Pb$_2$MgSe$_3$ [Immm, no. 71], +3% (001) biaxial strain, out-of-plane dimension fixed; EV93; directional harmonic mean hole mass ⟨1/m$_h$*⟩⁻¹: 0.255 m_e